Calculated properties

At the DFT-PBEsol level, a rhombohedral Fe7V6(10-11) slab in R-3m (7.8 Å film) (remark: doubtful) shows a density of states within about 0.2 eV of the Fermi level of 1.356 states/eV per atom, a spin polarisation near the Fermi level of -1.15 % and a largest spin moment on one atom of 2.355 μB.
According to TM, a neutral Sc-on-Zr antisite defect in hexagonal SnZrScC in P-6m2 (32-atom cell, from the pure elements) (remark: doubtful: it includes the strain energy of another functional's geometry) has a formation energy of 0.35 eV.
According to DFT-r2SCAN, a neutral missing Ti atom in hexagonal NiTiSi in P-62m (27-atom cell) (remark: doubtful: the average over energy may be far from the value at the Fermi level itself, and can even change the other way) has a density of states within about 0.4 eV of the Fermi level of 0.634 states/eV per atom.
At the DFT-r2SCAN level, monoclinic ordered Y2Se0.5S1.5Te in C2 shows a mean electron effective mass of 0.42 electron masses.